DFT results

At the r2SCAN+rVV10 level, a surface Hf atom (bonded to 6 O, and to N of the adsorbate; 0.9 Å below the adsorbate-free surface's top heavy atom; one of 2 alike) beside intact adsorbed Sn(NMe2)4 on bare (-111) surface of monoclinic HfO2 (coverage = 0.76/nm2) shows a shortest Hf–O bond of 2.07 Å, a longest Hf–O bond of 2.34 Å and a r(Hf_surf–N_ads) of 2.28 Å.